Computed values

compound, case, theory, remark, result
thermal Mo ALD on Mo(110) with Mo((CH3)3CN)2Cl2 as the precursor and then (CH3)3CNH2 as the co-reactant, "doses: 10 Pa for 2 s then 100 Pa for 10 s, with 5 s purges", a mean-field microkinetic model on optB88-vdW//rev-vdW-DF2 (worse than guessing on published processes), "this model missed its lab check; the model has no sink for the precursor's carbon, so any that stays limits growth; no growth of Mo, with solid C favoured; that may be false, as this functional puts deposition too far uphill", net number of Mo atoms deposited per unit area per cycle at 100 °C 0.00 atoms/nm²; net number of Mo atoms deposited per unit area per cycle at 200 °C 0.00 atoms/nm²; net number of Mo atoms deposited per unit area per cycle at 300 °C 0.00 atoms/nm²; net number of Mo atoms deposited per unit area per cycle at 400 °C 0.00 atoms/nm²
"thermally activated (plasma-free) ALD of Mo3Si on Mo3Si(110) with Si termination, half-cycles in the order MoI4, SiH4", "doses: 10 Pa for 2 s then 100 Pa for 10 s, with 5 s purges", a mean-field microkinetic model on rev-vdW-DF2 (worse than guessing on published processes), "this model missed its lab check; growth from the precursor alone may be false; some by-products' volatility is assumed; by-products leave only because the model's crowding weakens their binding; self-limited growth, off the film's composition; the amount may depend on the film's assumed reach", net number of Mo atoms deposited per unit area per cycle at 200 °C 20 atoms/nm²; net number of Si atoms deposited per unit area per cycle at 200 °C 40 atoms/nm²
"thermal ALD of MoSi2 on Si-terminated tetragonal MoSi2(112) from Mo(N(CH3)2)4, then SiH4, then H2", "doses: 10 Pa for 2 s then 100 Pa for 10 s then 100 Pa for 10 s, with 5 s purges", a mean-field microkinetic model on r2SCAN+rVV10//rev-vdW-DF2 (worse than guessing on published processes), "this model missed its lab check; growth from the precursor alone may be false; the model has no sink for the precursor's carbon, so any that stays limits growth; self-limited growth; the cycles swing, perhaps falsely, and their mean is taken", net number of Mo atoms deposited per unit area per cycle at 200 °C 1.3 atoms/nm²; net number of Si atoms deposited per unit area per cycle at 200 °C 2.6 atoms/nm²